First-principles data

Task: estimate the hybrid DFT (HSE06) result for LiRuF<sub>4</sub> (lithium ruthenium fluoride) [P2<sub>1</sub>/c, no. 14].
Answer: calculated direct gap E<sub>g</sub>^dir 2.86 eV

Task: estimate the DFT (r2SCAN) result for Ca<sub>3</sub>Pd<sub>7</sub>Ge<sub>4</sub> (calcium palladium germanide) [C2/m, no. 12].
Answer: Ca 3d projected DOS at the Fermi level (states/eV per Ca atom) 0.30, Pd 4d projected DOS at the Fermi level (states/eV per Pd atom) 0.27, Ge 4s projected DOS at the Fermi level (states/eV per Ge atom) 0.043 and Ge 4p projected DOS at the Fermi level (states/eV per Ge atom) 0.66

Task: estimate the r2SCAN+rVV10 result for K<sub>2</sub>CaCu<sub>2</sub>Cl<sub>6</sub> (potassium calcium copper chloride) [C2/m, no. 12].
Answer: nearest-neighbour Cu–Cl distance 2.21 Å, nearest-neighbour Ca–Cl distance 2.70 Å and nearest-neighbour K–Cl distance 3.09 Å

Q: What does r2SCAN+U give for CoCr<sub>3</sub>(PO<sub>4</sub>)<sub>6</sub> [P1, no. 1]?
A: The Fermi-level density of states is 0.24 per eV per atom.

Task: estimate the r2SCAN+U result for Sr2FeNbO6 [P4/mmm].
Answer: average electron effective mass 1.60 m0

Task: estimate the r2SCAN+SOC result for C<sub>14</sub>H<sub>10</sub>N<sub>6</sub> [P-1, no. 2].
Answer: valence-band spin-splitting energy 0.00 meV, valence-band spin-splitting coefficient α 0.00 eV Å, CB spin splitting 0.00 meV and conduction band spin splitting parameter α<sub>c</sub> 0.00 eV Å

Task: estimate the DFT (r2SCAN) result for ordered Hf<sub>0.5</sub>Ti<sub>0.5</sub>As [P-3m1, no. 164].
Answer: imaginary part of the interband dielectric function at 0.5 eV 53, imaginary part of the interband dielectric function at 0.75 eV 43, imaginary part of the interband dielectric function at 1 eV 37, imaginary part of the interband dielectric function at 1.25 eV 35, imaginary part of the interband dielectric function at 1.5 eV 23 and imaginary part of the interband dielectric function at 2 eV 16

Task: estimate the DFT (r2SCAN) result for Ti<sub>3</sub>NiIr<sub>2</sub>In<sub>2</sub>Al [Amm2, no. 38].
Answer: mean atomic volume 15.9 Å³ per atom

Task: estimate the DFT (r2SCAN) result for CuAuSbTe [R-3m].
Answer: visible transmittance T<sub>vis</sub> at a film thickness of 10 nm 37 %, width of the hyperbolic region 0.00 eV and average imaginary part of the interband relative permittivity (800–2500 nm) 46

Q: What does DFT (r2SCAN) give for Sc2ZrCu4Si4 [Immm]?
A: The reflection dip wavelength λ<sub>dip</sub> is 700 nm and the reflectance at the dip minimum is 46 %.

Task: estimate the DFT (r2SCAN) result for KCuHfF<sub>7</sub> (potassium copper hafnium fluoride) [Cmcm, no. 63].
Answer: shear modulus of elasticity 24.7 GPa, Young's modulus (Y) 65.3 GPa, Poisson's ratio (μ) 0.32, mass density 5.19 g/cm^3, hydrostatic bulk modulus 56.9 GPa and universal anisotropy 2.1

Q: What does DFT (r2SCAN) give for Hf10Ga6C [P-31m]?
A: The calculated electronic band gap E<sub>g</sub> with SOC included is 0.00 eV.